First-principles data

BC8 carbon, biaxially strained by +2.4% in the (110) plane, cell otherwise fixed; SCC-DFTB (tight binding); electron effective mass m* 0.53 m₀; vs measured: unstrained C (diamond, Fd-3m): electron mass 0.386 m_e (single crystal, conductivity, time-resolved cyclotron resonance)
Li2BiVO6 (R3, No. 146), with the lattice vectors of Li2BiNbO6; PBEsol; electron effective mass m* 1.33 m₀
TaNbO5 (Pmc21, No. 26), biaxially strained by -1.5% in the (001) plane; r2SCAN; electron effective mass m* 0.78 m₀
BaPbZr2O6 (I-42m, No. 121); PBE (remark: doubtful); electron effective mass m* 0.46 m₀
Si3GeO8 (C2/m, No. 12); vdW-DF2; electron effective mass m* 0.42 m₀
Li2ZrMoO6 (R3, No. 146); PBE; electron effective mass m* 2.80 m₀
WMoO4 (Cm, No. 8), at 1.5 GPa; r2SCAN (remark: doubtful); electron effective mass m* 0.64 m₀
lead(II) sulfide (Cmcm, No. 63); r2SCAN+rVV10 (remark: doubtful); electron effective mass m* 0.23 m₀; vs measured: PbS (halite, Fm-3m): electron mass 0.16 m_e (density-of-states)
cubic double perovskite Ba2BiTaO6, +1% strain applied along the [111] axis; PBEsol; electron effective mass m* 0.67 m₀
Mg2Cd3STe4 (Cm, No. 8), -0.8% strain applied along the [010] axis; PBE; electron effective mass m* 0.12 m₀
Sr3Hf2ZrO9 (P4/mmm), +1.5% biaxial strain in the (001) plane; PBEsol; electron effective mass m* 0.51 m₀
Sn2SSe3 (P3m1), -0.75% biaxial strain in the (0001) plane; PBE+D3(BJ); electron effective mass m* 0.29 m₀
Pb4S2SeTe (R3m, No. 160); PBE (remark: doubtful); electron effective mass m* 0.14 m₀
W2Se3S, sheet, +0.5% biaxial strain in its plane; r2SCAN+rVV10; electron effective mass m* 0.33 m₀
NaSbF6 (Fm-3m); PBEsol; electron effective mass m* 0.91 m₀
AgCuCl2 (P3m1, No. 156), biaxially strained by +3.6% in the (0001) plane, cell otherwise fixed; r2SCAN; electron effective mass m* 0.28 m₀
KScSn2O6 (Amm2, No. 38); r2SCAN; electron effective mass m* 0.24 m₀
BiIn2GaO6 (R3); PBEsol; electron effective mass m* 0.53 m₀
TaVO5 (Pm); r2SCAN (remark: doubtful); electron effective mass m* 0.80 m₀
rubidium antimonide (Fm-3m, No. 225), at 2 GPa; LDA; electron effective mass m* 0.14 m₀
Ba2TiSnO6 (P4/mmm), on the lattice of Sr2TiSnO6; LAK (remark: doubtful); electron effective mass m* 0.69 m₀
Pb2MgMoO6 (I4/m), -3% biaxial strain in the (001) plane; PBE; electron effective mass m* 1.11 m₀
GaInO3 (P63/mmc), on the lattice of ScInO3; r2SCAN; electron effective mass m* 0.18 m₀
trisodium vanadate (I-42m, No. 121), with the lattice vectors of Ag3VO4; r2SCAN+SOC; electron effective mass m* 2.61 m₀